DFT results

compound, space group, system, method, result
Y₂Ir₃Ga, "R-3m, no. 166", -, r²SCAN, average DOS within approximately ±0.2 eV of the Fermi level 0.528 states/eV per atom; isotropically averaged Drude plasma energy 3.881 eV; Drude ħω_p (ab-plane component) 3.225 eV; c-axis Drude plasma frequency 4.939 eV; orientation-averaged ρλ product 15.77 10⁻¹⁶ Ω m²; ρ_0λ within the basal plane 20.99 10⁻¹⁶ Ω m²
CuAg, "P-6m2, no. 187", in the PdAg lattice, GGA-PBEsol, average DOS within approximately ±0.2 eV of the Fermi level 0.324 states/eV per atom; average v_F 11.10 10⁵ m/s; isotropically averaged Drude plasma energy 8.497 eV; Drude ħω_p (ab-plane component) 8.612 eV; c-axis Drude plasma frequency 8.261 eV; orientation-averaged ρλ product 7.907 10⁻¹⁶ Ω m²